Within r2SCAN, CaMgTi4O10 in Amm2 (+1% uniaxial strain along [001], other dimensions held) is found to have a hole mass (harmonic mean over directions) of 2.354 m_e, an energy relative to the unstrained cell of 0.539 meV/atom and a uniaxial stress, positive in tension of 1.226 GPa.